Computed values

Task: estimate the r²SCAN result for AlCMnY2 (P4/mmm, #123).
Answer: formation energy -0.43 eV/atom

Task: estimate the r²SCAN result for As5Ca3Rh6 (Pmmn, #59).
Answer: volume 17.8 Å³/atom